Computed values

Formula	Space group	System	Method	Remark	Result
the reaction Mo(N(CH3)2)4* → Mo(N(CH3)2)3* + N(CH3)2* on Mo(321) precovered with 5.4 CH3 per nm²	-	1.67 nm² cell	harmonic transition-state theory on r²SCAN+rVV10//rev-vdW-DF2	the same calculation in rev-vdW-DF2 missed its lab check on clean surfaces' barriers; the layer rearranges into a higher form than its reference, and a lower one may exist; the search may have missed a lower arrangement of the layer; may be too fast, as any rise to the separated fragments isn't counted	log10 of the forward rate constant in s⁻¹ (200 °C) 11.9; log10 of the forward rate constant in s⁻¹ (300 °C) 12.0; log10 of the forward rate constant in s⁻¹ (400 °C) 12.2; log10 of the reaction probability per collision from the gas (300 °C, if the layer doesn't block it) 0.0
amorphous In-Zn oxide (In:Zn = 5:1)	-	O atom (bonded to 3 In; 3.05 Å from the defect) at interstitial H (charge -1; as H on metal; nearest metals In at 1.8 Å, In at 2.3 Å, In at 2.4 Å, In at 3.6 Å and In at 3.7 Å)	r²SCAN	not checked against measurements; a learned potential made the glass; usually not the lowest form at this charge; includes a lasting rearrangement of the glass; without the cell's charged background, about 0.2 eV higher per unit of positive charge; with the core hole its sign may differ	initial-state O 1s binding-energy shift (relative to its element's mean in the defect-free film) -0.06 eV; initial-state O 1s binding-energy shift (relative to the same atom without the defect) 0.28 eV
reaction in water in which HF and H$_{3}$O⁺ jointly split the Ge–N bond of a GeF$_{3}$-NH$_{2}$ cluster mimicking an oxidized germanium nitride surface	-	with 3 extra water molecules treated explicitly, 1 mol L⁻¹ preassembled etchant, via an associative pathway	LC-ωPBE-D3(BJ)/SMD//B3LYP-D4	this method missed its lab check; in ωB97M-V/SMD it lies below a neighboring minimum, so is no barrier from that side	Gibbs energy of the second transition state relative to the separated reactants (H transfer, 25 °C) -9.6 kJ/mol
AlN	-	Zr-Zr pair (Zr$_{Al}$–Zr$_{Al}$), ground-state configuration in each charge state	HSE	not checked against measurements	relaxation volume (charge -1, Fermi level at the valence band top) 18.7 Å³; relaxation volume (charge -1, Fermi level at the conduction band bottom) 11.7 Å³; slope of the formation energy with tensile biaxial strain in the (001) plane (charge -1, Fermi level at the valence band top) -681 meV/%; slope of the formation energy with tensile strain under uniaxial stress along [100] (charge -1, Fermi level at the valence band top, minimum over orientations) -273 meV/%; slope of the formation energy with tensile strain under uniaxial stress along [100] (charge -1, Fermi level at the valence band top, maximum over orientations) -226 meV/%
unsupported 4-cation-layer slab model of the rutile (P42/mnm) GeO$_{2}$ (110) surface	-	(2×1) surface cell of 36 Å², 2 HCl adsorbed per side	r²SCAN+rVV10	not checked against measurements	surface stress along the cell's 5.75 Å edge (positive if tensile) -3.19 N/m; surface stress perpendicular to the cell's 5.75 Å edge (positive if tensile) 0.29 N/m; magnitude of the shear surface stress along the cell's 5.75 Å edge 0.00 N/m
($\bar{1}$11) surface of HfF$_{4}$	-	ligand transfer F* + HCl → Cl* + HF, which hands Cl to a top Hf atom (originally bonded to 6 F), cell area 1.78 nm²	transition-state theory on RPBE//r²SCAN+rVV10	r2SCAN+rVV10 missed its lab check on barriers; the barrier may be largely the molecule's release from another site	log10 of the rate of crossing the barrier in s⁻¹ (from the gas at 1 Torr, per free site, 150 °C) -3.2; log10 of the rate of crossing the barrier in s⁻¹ (from the gas at 1 Torr, per free site, 250 °C) -2.2; log10 of the rate of crossing the barrier in s⁻¹ (from the gas at 1 Torr, per free site, 350 °C) -1.4
rutile SnO$_{2}$	#136	Cr-on-Sn substitution (Cr$_{Sn}$), net magnetization 1 μB (q = +1), 2 μB (q = 0)	HISS + one-dimensional multiphonon theory with HSE06 coupling	the spin is unsure; other routes probably dominate; such values missed their lab check badly, and real capture can be far faster	direct multiphonon capture cross-section at 300 K (hole capture at charge 0) 1.1e-18 cm²
gas-phase formation of Ru(HCOO)Cl(CO)3 and HCl from RuCl2(CO)3 and HCOOH by protonolysis	-	-	CCSD(T)//ωB97X-D3(BJ)	the same calculation in ωB97M-V missed its lab check on activation energies; its basis overbinds saddles with such heavy atoms, so the barrier is probably too low	activation enthalpy at 298 K (from separated reactants, singlet path) -41.4 kJ/mol